First-principles data

The silicon–oxygen complex (Si_Zr–O_i) in monoclinic ZrO2 (q = -2, 3-coordinate O site, point group C1) was studied in RPBE at r2SCAN's lattice, where its mean distance from Si to 4 O neighbours (for the defect's Si, 72-site cell, one k-point) equals 1.664 Å and its mean distance from O to 2 Zr neighbours (for the defect's O, 72-site cell, one k-point) equals 2.093 Å.